Calculated properties

compound & space group & system & functional & remark & result \\
\hline
YSc3Pt4Ag4 & Cm & - & PET-MAD-S 1.6 (machine-learned potential) & - & formation energy -0.83 eV atom⁻¹ \\
HfMnPd6 & P4/mmm & - & TM & - & density of electronic states g(E) within roughly 0.4 eV on either side of the Fermi level 0.707 states/eV per atom; spin polarisation in the vicinity of the Fermi level 7.40 %; maximum atom-resolved spin moment 3.993 μ_B \\
BaAuGe & P213 & point defect Pt_Au, 12.5% Pt & hybrid DFT (HSE06) & - & density of electronic states g(E) within roughly 0.4 eV on either side of the Fermi level 0.392 states/eV per atom \\
Rb3FeO3 & C2/m & - & PBEsol+DMFT & - & long-time d-shell moment in the paramagnet (maximum over sites) 4.644 μ_B; largest instantaneous d-shell magnetic moment 4.677 μ_B \\
CuP4 & - & thin (010)-oriented layer, about 7 Å thick & DFT (PBEsol) & - & density of electronic states g(E) within roughly 0.2 eV on either side of the Fermi level 0.328 states/eV per atom \\
ordered Ta0.75Nb0.25Co3 & Im-3m & - & DFT (r2SCAN) & - & density of electronic states g(E) within roughly 0.4 eV on either side of the Fermi level 0.838 states/eV per atom; energy of mixing ΔE_mix (reference states: TaCo3 and NbCo3, both in space group Pm-3m) 0.195 meV/atom \\
Mg2NiO3 & P-3m1 & point defect V_O^× (next to 3 Mg and 3 Ni), 54-atom cell & DFT (r2SCAN) & - & maximum atom-resolved spin moment 1.667 μ_B \\
Mn2CrCGe(100) surface & I4/mcm & 10.4 Å film & hybrid DFT (HSE06) & - & theoretical band gap 0.00 eV \\
Zr2VTe6 & C2/m & - & r2SCAN+rVV10 & doubtful: it includes the strain energy of another functional's geometry & formation energy -0.83 eV atom⁻¹ \\
Nb5WC2N4 & P3m1 & point defect V_Nb^× (site 4 of 5), 48-atom cell, from the pure elements & PET-OMat-S (machine-learned potential) & - & formation energy 4.72 eV \\
TiMo2S3Se3 & Cm & - & SCAN+rVV10 & - & theoretical width of the largest electronic gap close to E_F 0.446 eV; theoretical occupied-unoccupied gap 0.179 eV \\
ordered Y2NBr0.5Cl2.5 & Cm & - & DFT (r2SCAN) & - & conduction-band effective mass 1.44 m_0 \\
BiIn3Te6 & P21/m & - & HSE06+D3(BJ) & doubtful: it includes the strain energy of another functional's geometry & formation energy -0.27 eV atom⁻¹ \\
Ta2CN & Cmc21 & (110) surface, 8.2 Å film & rev-vdW-DF2 & - & WF 3.31 eV \\
PtAl5 & I4/mcm & point defect Co_Pt, 1 in 4 & MS1 & doubtful & density of electronic states g(E) within roughly 0.4 eV on either side of the Fermi level 0.271 states/eV per atom \\
YPd5Te & P4/mmm & point defect Gd_Y, 1 in 4 & hybrid DFT (HSE06) & - & M_tot per cell 7.984 μ_B; maximum atom-resolved spin moment 7.058 μ_B \\
TiTa2W5 & I4/mmm & point defect Mn_Ti, 1 in 4 & DFT (r2SCAN) & - & density of electronic states g(E) within roughly 0.4 eV on either side of the Fermi level 0.672 states/eV per atom \\
Te & Pm-3m & - & SOGGA & - & density of electronic states g(E) within roughly 0.4 eV on either side of the Fermi level 0.567 states/eV per atom \\
Ir3RhAl4 & I4/mmm & - & HSE12 & - & theoretical band gap 0.00 eV \\
natrochalcite-type NaH3Co2Mo2O10 & - & - & DFT (PBEsol) & - & maximum atom-resolved spin moment 2.505 μ_B \\
Zr6IrSb2 & P31m & point defect Sb_Zr^× (14-fold site), 27-atom cell, from the pure elements & SevenNet-0 (machine-learned potential) & - & formation energy -0.15 eV \\
LaBiTe & Pnma & - & r2SCAN+SOC & - & harmonic average of the effective mass of holes over crystal directions 0.416 m_0 \\
TiIrAl2(100) surface & I-4m2 & 11.7 Å film & MS-B86bl & doubtful: it includes the strain energy of another functional's geometry & surface energy per unit area 1.90 J/m^2 \\
Ti5In & Amm2 & - & DFT (r2SCAN) & - & a-axis length 4.790 angstrom; lattice constant b 2.970 angstrom; c lattice constant 15.14 angstrom; density 5.462 g/cm^3; mean nearest-neighbour (NN) spacing 2.872 angstrom; closest atom–atom distance 2.820 angstrom \\